DFT results

[B3LYP-D4/C-PCM] second intermediate in the aqueous cleavage of the Si-O bond of SiF3-OSiH3 (a cluster model of SiO2) by F⁻ with NH4⁺, 3 further explicit waters, etchant at 1 mol/L, its parts already together, associative path; at this point: adduct: Si-O bond distance (bond to the leaving group) = 1.739 Å
[vdW-DF2] NMe3 adsorbed on Ir(111), with a quarter layer of O in fcc hollows (2×2), adsorbed without dissociation, 0.98/nm² (remark: not checked against measurements): adsorption energy, negative when adsorption is favourable = -1.05 eV
[harmonic transition-state theory on RPBE//rev-vdW-DF2] reaction Cu(acac)2* → Cu(acac)* + acac* on Al-terminated θ-CuAl2(001) precovered with 21.9 Cu per nm², 1.83 nm² cell, acac: acetylacetonate (remark: the barrier may be far too high, as the path may not begin at the reactant's lowest pose; the surface itself rearranges; counts from the reactant's rearranged layer; the layer is metastable; may be too fast, as any rise to the separated fragments isn't counted): log₁₀ of the surface reaction probability per collision from the gas phase at 300 °C = 0.0
[ωB97X-D3(BJ)] gaseous Hmmp⁺, doublet, cation of: 1-methoxy-2-methyl-2-propanol: shortest C–H bond length = 1.096 Å, longest bonded C–H distance = 1.104 Å, shortest C–O bond length = 1.309 Å, longest bonded C–O distance = 1.446 Å, smallest carbon-carbon bond distance = 1.507 Å, max. bond length d(C-C) = 1.977 Å
[r2SCAN with spin–orbit coupling] C15 Ir2Sc, r²SCAN geometry (remark: the lattice has imaginary phonons at 295 K in one or more functionals): specific Sharvin conductance, (001) plane = 0.291 ×10¹⁵ S/m², specific Sharvin conductance, (110) plane = 0.287 ×10¹⁵ S/m², specific Sharvin conductance, (111) plane = 0.287 ×10¹⁵ S/m²
[harmonic transition-state theory on optB88-vdW//rev-vdW-DF2] reaction CH3C* + O* → CH2C* + OH* on the Mo(110) surface (remark: the same calculation in rev-vdW-DF2 missed its lab check on barriers): common logarithm of the rate constant of the forward reaction in s⁻¹ per site, at 200 °C and unit coverages = -4.2, common logarithm of the rate constant of the forward reaction in s⁻¹ per site, at 300 °C and unit coverages = -1.3, common logarithm of the rate constant of the forward reaction in s⁻¹ per site, at 400 °C and unit coverages = 0.7, log10 of the reverse rate constant in s⁻¹ at 300 °C, per site at unit coverages = 8.1
[one-shot HSE06 on r2SCAN+rVV10 orbitals and geometries] isolated slab with 6 metal-atom layers built from bulk ferroelectric Pca21 ZrO2 in the (010) orientation, polar along c, each face carrying 2 NH3 per 27 Å² surface cell (remark: this method missed its lab check; sensitive to the arrangement of H; the k-mesh can miss a band edge): mean bulk-based ionization potential (IP) of the top and bottom surfaces = 6.08 eV
[HSE06 on r2SCAN+rVV10 geometries] isolated slab with 4 metal-atom layers built from bulk ferroelectric Pca21 Hf0.5Zr0.5O2 in the (001) orientation, polar axis: c, cation order: alternating Hf/Zr planes, H2O uptake per face: 2 per 26 Å² cell, face labels: by as-cut polarization (remark: not checked against measurements; the film left that phase as it relaxed, and what it became depends on the search): surface excess energy per unit area relative to the parent crystal and gaseous H2O at 0 K, averaged over both sides = -0.127 J/m2, E_form from bulk monoclinic P21/c and free molecular H2O at 0 K = 14.9 meV per cation
[CCSD(T)//ωB97X-D3(BJ)] gas-phase POI2 fragmenting into PI2 and atomic oxygen (remark: not checked against measurements): bond dissociation energy at 0 K = 4.81 eV
[r2SCAN + Boltzmann transport with a constant mean free path] As2Mo in C2/m, no. 12, r2SCAN-optimized geometry with lattice parameters b < c < a (remark: this method missed its lab check; a component's sign depends on the scattering that is assumed; the bands' parts of the mean Hall coefficient nearly cancel, so unequal scattering could change even its sign; so anisotropic that a polycrystal's value can lie far from the mean): ordinary R_H at 295 K (low-field limit, directional average, negative if electron-like) = -2.37 ×10⁻¹⁰ m³/C
[HSE06 on r2SCAN+rVV10 geometries] polar orthorhombic (Pca21) ZrO2 with Gd on 3.12% of the cation sites and Nb on 3.12% of the cation sites, stress-free, single Zr30GdNbO64 special quasirandom structure, collective polarization reversal through the Pbcm intermediate with oxygen crossing the cation planes (remark: 4f levels left out): calculated E_gap (at the transition state) = 4.8 eV
[LAK on r2SCAN geometries] amorphous In-Ga-Zn oxide (In:Ga:Zn = 1:1:4), O atom (bonded to 3 In and 1 Zn at 2.08 to 2.27 Å), defect-free, quenched sample 3 (remark: such values missed their lab check; a learned potential made the glass; the sign means little, as η is near 1): oxygen-17 quadrupolar coupling C_Q = 2.06 MHz
[a mean-field microkinetic model on r2SCAN+rVV10//rev-vdW-DF2 (worse than guessing on published processes)] thermal ALD of MoSi2 on Si-terminated tetragonal MoSi2(112) from Mo(N(CH3)2)4, then SiH3Cl, doses: 10 Pa for 2 s then 100 Pa for 10 s, with 5 s purges (remark: this model missed its lab check; growth from the precursor alone may be false; the model has no sink for the precursor's carbon, so any that stays limits growth; no growth of MoSi2, with solid Si3N4 favoured; that may be false, as this functional puts deposition too far uphill): net per-cycle Mo growth at 100 °C = 0.00 atoms/nm², net per-cycle Si growth at 100 °C = 0.00 atoms/nm²
[hybrid DFT (HSE06)] α-quartz O2Si in P3_221, no. 154, native O interstitial, +1 charge state, S = 1/2, symmetry close to C1: net spin magnetization summed over all O sites = 1.00 electrons, net spin magnetization summed over all Si sites = -0.01 electrons
[HSE06//r2SCAN+rVV10] initially clean Si(100)-p(2×2) with buckled dimers after adsorption of 3.4 HBr molecules per nm², reaction HBr(g) → HBr(surface, split or whole), 1.18 nm² supercell (remark: r2SCAN+rVV10 missed its lab check on metals): ΔE_r averaged over coverage from 0 to this value = -2.88 eV, mean ΔE_rxn from 1.7 nm⁻² up to this coverage = -2.92 eV
[r2SCAN+rVV10] wurtzite-type AlN(0001) capacitor with Ti-terminated TiN(111) electrodes at zero bias, 12 cation monolayers, single-domain state, abrupt contacts to rs-TiN strained onto the film (remark: not checked against measurements): P_z(film center)/P_z(bulk) = 100 %
[B3LYP-D4/C-PCM] HF-promoted aqueous-phase hydrolysis of the Si-O linkage in the Si(OH)3-OSiH3 cluster representing SiO2, 3 added explicit waters, c(etchant) = 1 mol/L, along the associative path (remark: this method missed its lab check): free-energy increase ΔG at 25 °C between the two states identified by ωB97M-V as setting the barrier = 92.2 kJ mol⁻¹
[ωB97M-V without VV10//ωB97X-D3(BJ)] gaseous TeCl(OiPr), name: chloro(isopropoxo)tellurium (remark: not checked against measurements): average static electronic dipole polarizability = 14.4 Å³
[r2SCAN+rVV10] originally adsorbate-free (111) facet of bixbyite In2O3 after an uptake of 10.1 HBr per nm², 1.78 nm² supercell (remark: a rebuilt layer, which a real surface needn't reach): initial-state mean Bader charge of the surface oxygen atoms that go on to bond 1 added H = -1.26 e, Q_Bader (mean, after modification) of surface O bonded to 1 added H = -1.27 e, average backbond length to In before the modification for surface O bound to 1 of the added H (intact backbonds only) = 2.149 Å, mean d(O–In) of intact back bonds, post-modification, surface O with 1 added H = 2.200 Å
[ωB97M-V//ωB97X-D3(BJ)] gas-phase ligand-exchange intermediate (reactants CoCl2 + AlH3, products CoHCl + AlH2Cl), quartet, with both the old and the new bonds (remark: not checked against measurements): relative enthalpy at 298 K (vs. separated reactants) = -143.3 kJ mol⁻¹
[DFT-PBEsol] rutile-type TiO2 with 2 substitutional Al on the Ti sublattice and 1 vacancy on the O sublattice per 8-formula-unit cell, lowest-energy configuration found, (101) film coherently strained to SnO2, space group P1, ideal rutile axes (remark: the same calculation in r2SCAN+rVV10 missed its lab check; the cell is polar, so this may be a frozen ferroelectric's response; r2SCAN+rVV10 missed a lab check of how strain shifts anatase's soft mode; undoped rutile TiO2 comes out much too soft): wavenumber of the soft transverse optical phonon polarised along a = 114 cm⁻¹, soft-mode frequency ω_s in the b direction = 114 cm⁻¹, soft-mode wavenumber along c = 112 cm⁻¹, soft-mode fraction of the ionic dielectric constant along a = 0.13, relative contribution of the soft mode to the lattice dielectric constant along b = 0.23, relative weight of the soft mode in the phonon part of the permittivity (E ∥ c) = 0.14
[hybrid DFT (HSE06)] Ga dangling bond (backed by three N) with Ge in place of the Ga near the interface of SiO2 on the polar faces of GaN, 0.7 Å deep in GaN, interface 1, Ga-face (0001) GaN/SiO2 (remark: one site in one model; this method missed its lab check): energy of the +2/+1 transition level relative to the valence-band edge of GaN = 1.17 eV, energy of the +1/0 transition level relative to the valence-band edge of GaN = 1.86 eV
[rev-vdW-DF2] TiSi(210) surface reaction SiHCH3* → SiCH3* + H* (Si-terminated slab, cell edges b < c < a) (remark: not checked against measurements): reaction energy at infinite separation of the adsorbed species = 0.36 eV
[DFT-PBEsol] AlN(0001), with NH2 on three in four of the top Al atoms and NH3 on the rest, band of the torsion of NH2 bonded to Al (mixed with the wag of NH2 bonded to Al; the lower in wavenumber of 2 such; one mode per cell), 1.0 nm² cell (remark: not checked against measurements; the slab has an unscreened polarization field; rough, from few k-points): I_IR per cell (in-plane, x + y) = 0.0 km/mol